Computed values

Crystal  Symmetry  Case  Functional  Remark  Result
one F atom replacing one O atom in amorphous In-Ga-Zn oxide (In:Ga:Zn atomic ratio 3:1:2)  -  Fermi level at the conduction band minimum, against ½F2 and ½O2  HISS  a learned potential made the glass; not checked against measurements; some sites trap no further electrons  standard deviation over sites of the formation energy (charge +1) 0.34 eV
diamond cubic Si  Fd-3m  Sn on Si's site next to Zn on Si's site, net spin 0 μB at charge 0 and 1 μB at charge -1  DFT (r2SCAN)  such values missed their lab check  emission width at 0 K (electron capture at charge 0) 0.10 eV; emission width at 0 K (hole capture at charge -1) 0.07 eV